Task: estimate the DFT (r2SCAN) result for monoclinic Mg<sub>17</sub>IrAl<sub>11</sub> intermetallic (No. 8).
Answer: density of states at the Fermi level 0.32 per eV per atom